First-principles data

Co4PtNi2 (R3m), (11-20)-oriented surface, 3.8-Å-thick slab / PBEsol / E_surf 2.5 J m⁻²